First-principles data

compound	space group	case	functional	remark	result
MoCr3Rh4(100) slab	I4/mmm	5.6 Å film	PBEsol	not the ground state; doubtful	net magnetization 0.46 μ_B/atom
Sc2MnTeO8	Cmmm	Se_Te, 1 in 4	PBEsol	-	substitution energy 2.30 eV
FeAlGe(001) slab	P4/nmm	5.5 Å film	PBEsol	-	electronic DOS in a window of about ±0.2 eV centered on the Fermi energy 0.918 states/eV per atom
Mo3RuCo2Si3(11-20) slab	P3m1	3.9 Å film	HSE06	-	calculated energy gap 0.00 eV
ZrV2Te6	C2/m	isolated sheet, 1 layer	optB88-vdW	-	calculated energy gap 0.00 eV
LaScAl4	F-43m	Zr substituting for La, 25% Zr	PBEsol	-	electronic DOS in a window of about ±0.4 eV centered on the Fermi energy 0.581 states/eV per atom
ZrCu9In2	R-3m	neutral Cu vacancy (site 2 of 3), 36-atom cell	PBEsol	-	electronic DOS in a window of about ±0.4 eV centered on the Fermi energy 0.475 states/eV per atom
Ti4MoWCr6	I4/mmm	-	HSE06	-	calculated energy gap 0.00 eV
Ca3Zn8In3	C2/m	neutral V_In (8-fold site), 28-atom cell	PBEsol	-	electronic DOS in a window of about ±0.4 eV centered on the Fermi energy 0.446 states/eV per atom
HfTi2SiO8	Cmm2	Fe_Ti (site 2 of 2), 1 in 4	r2SCAN	doubtful	substitution energy 6.10 eV
Y3CoAl3Si2	P31m	neutral V_Si, 27-atom cell, from the pure elements	mBEEF	doubtful: it includes the strain energy of another functional's geometry	E_form 2.28 eV
SrCaPdGa	C2	Ge substituting for Ga, 1 in 7	PBEsol	-	electronic DOS in a window of about ±0.4 eV centered on the Fermi energy 0.631 states/eV per atom
HfTi2N2(010) slab	Immm	4.1 Å film	PBEsol	-	surface energy σ 2.09 J m-2
CaBiS2Br(010) slab	C2/m	8.0 Å film	PBEsol	-	calculated energy gap 2.19 eV
CsKSeF6	P312	neutral Li_i, 27-atom cell	DD-r²SCANH	doubtful: a hybrid seldom loses a moment, so this one has probably kept a false state from its start	calculated widest gap in the density of states around E_F 5.014 eV; calculated energy gap between occupied and unoccupied states 0.000 eV; total magnetization of the cell 0.000 μ_B; maximum atom-resolved spin moment 0.000 μ_B
Na3POS3 (sodium trithiophosphate)	Cmc21	neutral H_i, 32-atom cell	HSE06	-	largest displacement magnitude among host-lattice atoms 0.503 Å